Task: estimate the HSE06@PBE result for the (001) surface plane of SiGe (Pmma) (11.2 Å film, hydrogen-capped).
Answer: calculated smallest direct gap 1.776 eV